First-principles data

## tantalum [Im-3m, #229], sulfur interstitial defect (S_i), H2S and H2 partial pressures of 1 bar each, compound formation neglected
RPBE on rescaled r²SCAN geometries results
remark: not checked against measurements
log₁₀ c_eq (dissolved S atoms per host atom, T = 100 °C): -6.1
log₁₀ c_eq (dissolved S atoms per host atom, T = 400 °C): -4.5
log₁₀ c_eq (dissolved S atoms per host atom, T = 800 °C): -3.6